Calculated properties

According to PBEsol, zinc blende GaN with Li on 2.08% of the cation sites and Ti on 4.17% of the cation sites (stress-free, one quasi-random Ga45Ti2LiN48 cell) (remark: not checked against measurements) has a lattice constant a of 4.503 Å.